Calculated properties

| Formula | System | Functional | Remark | Highest zone-center phonon frequency [cm⁻¹] |
|---|---|---|---|---|
| TiSe$_2$ | two-dimensional crystal | PET-OMat-S (machine-learned potential) | without LO-TO splitting | 300 |